* AlInN2 (I-42d, tetragonal): LDA calculated maximum bandgap in the neighbourhood of the Fermi energy 1.515 eV, calculated E_gap (HOMO-LUMO) 1.515 eV; vs lab value: Al0.5In0.5N (alloy, wurtzite, P63mc): optical gap = 2.56 eV (film, sputtered on sapphire, degenerate n-type 10^20-10^21 cm-3, Burstein-Moss shifted)